Computed values

RPBE gives Ti diffusion along the (21-31) twin boundary in hcp Ru (remark: the same calculation in r2SCAN missed its lab check; may depend on the cell's width) a Ti interstitial(cy) migration barrier along [1̄21̄3̄] of 1.26 eV and a migration barrier of the Ti interstitial or interstitialcy (in the plane, perpendicular to [-12-1-3]) of 1.44 eV.

optB86b-vdW on r2SCAN geometries predicts that Ge diffusing by the vacancy mechanism in niobium(III) nitride (P6̄m2) (on the Nb sublattice, in a pair with one Nb vacancy) (remark: the same calculation in r2SCAN missed its lab check) has an activation energy of diffusion at a fixed vacancy concentration of 2.21 eV.

optB88-vdW on rev-vdW-DF2 geometries gives an ordered monolayer of the carboxylic acid C13H26O2 (R-COOH → RCOO* + H*, R = dodecyl, H* on a surface anion) on bare rutile TiO2(110) (5.23 molecules per nm², 2 per cell) (remark: not checked against measurements; sensitive to the slab's thickness; not every molecule is bonded to the surface; protons moved, so the layer isn't quite the equation's product) an average reaction energy per adsorbate (uncoated surface and gas as reference, negative = favourable) of -2.80 eV.

r2SCAN with a full core hole predicts that an O atom (neighbours In at 2.09 Å (which has 5 O), In at 2.10 Å (5 O), In at 2.15 Å (5 O)) in amorphous indium gallium zinc oxide with an atomic ratio of In:Ga:Zn = 3:1:2 (pristine, quenched model 6, 1 eV broadening, energies calibrated against the measured ZnO peak) (remark: not checked against measurements; a learned potential made the glass) has an O K-edge XAS peak cross-section (1st of 5 peaks) of 1.18 Mb, an O K-edge XAS peak cross-section (peak 2 of 5) of 0.68 Mb, a σ_abs at the 3rd of 5 O K-edge peaks of 0.74 Mb, a peak absorption cross section σ_peak at the oxygen K edge (4th peak out of 5) of 0.36 Mb and a peak absorption cross section σ_peak at the oxygen K edge (5th peak out of 5) of 0.43 Mb.